Simulation summary

perovskite-phase SrTiO3 with La occupying 1 of the Sr sites and Al occupying 1 of the Ti sites in 4 formula units, single-domain (110) film at 0 K, biaxial strain of +2%, lowest-energy atomic arrangement found, space group P1, pseudocubic basis with a ≤ b, constant-strain values by LDA (remark: the same calculation in r2SCAN+rVV10 missed its lab check; functionals disagree on how polar it is; for one orientation of the dopants; the cell is polar, so this may be a frozen ferroelectric's response; omits the quantum motion that keeps real SrTiO3 non-polar) => out-of-plane dielectric constant between fields of ±1 MV/cm 112, change in out-of-plane polarization from 0 to 1 MV/cm, for the stiffer sign of the field 7.35 μC/cm², dielectric energy storage density under 1 MV/cm perpendicular to the film for the stiffer field sign 3.35 J/cm³